Simulation summary

1. H-terminated Ge(001)-(2×1), neutral As atom on Ge's site, surface supercell of 1.28 nm²: r²SCAN+rVV10 mean As-host bond distance (As in the 6th atomic layer) 2.50 Å, mean length of the As atom's bonds to the host (in the ninth atomic layer) 2.50 Å, mean length of the As atom's bonds to the host (in the top atomic layer, without that site's H) 2.49 Å
2. H-covered Si(001)-2×1, strained by +1.5% in its plane, neutral As atom on Si's site, surface supercell of 2.44 nm²: r²SCAN+rVV10 average As-host bond distance d_avg (surface atomic layer) 2.44 Å, average As–host bond length for As in the second atomic layer 2.44 Å, mean length of the As atom's bonds to the host (in the third atomic layer (between the dimer rows)) 2.48 Å, mean length of the As atom's bonds to the host (in the third atomic layer (under a dimer row)) 2.42 Å, mean length of the As atom's bonds to the host (in the fourth atomic layer (between the dimer rows)) 2.46 Å, mean length of the As atom's bonds to the host (in the fourth atomic layer (under a dimer row)) 2.41 Å